At the DFT (PBEsol) level, V₅Pd (space group Cmmm) (pressurized to 1.5 GPa) shows an electronic DOS in a window of about ±0.2 eV centered on the Fermi energy of 0.890 states/eV per atom.

According to SG4, FrScTe2 (space group P63/mmc) (remark: without LO-TO splitting) has a top zone-centre optical mode of 242 1/cm.